Calculated properties

Within PBE0, GaInP2 (P3m1, #156) is found to have a theoretical band gap of 2.31 eV. As measured, GaInP2 (phase not stated) has a band gap of 1.86 eV (lattice-matched to GaAs; varies with ordering).